At the r2SCAN+SOC level, Ga incorporated on the Sn sublattice in Au2PtSn3 in No. 167 (1 of 12 replaced) shows a DOS within ~0.4 eV of EF of 0.364 states/eV per atom.